First-principles data

[r2SCAN with a full core hole] low-density a-InGaZnO4 model with ρ = 4.75 g·cm⁻³, O atom (neighbours Zn at 1.91 Å (which has 4 O), In at 2.10 Å (5 O), In at 2.19 Å (6 O)), non-defective cell, melt-quench realization 6, spectrum broadened by 1 eV, photon energies calibrated using the experimental ZnO peak (remark: such values missed their lab check; a learned potential made the glass): O K-edge XANES onset energy at σ = 0.25 Mb = 531.16 eV, centre of gravity of the oxygen K-edge X-ray absorption spectrum over 528–548 eV = 538.30 eV, oxygen K-edge absorption peak energy (1st of 2 peaks) = 533.6 eV, O K-edge XAS peak position (peak 2 of 2) = 538.4 eV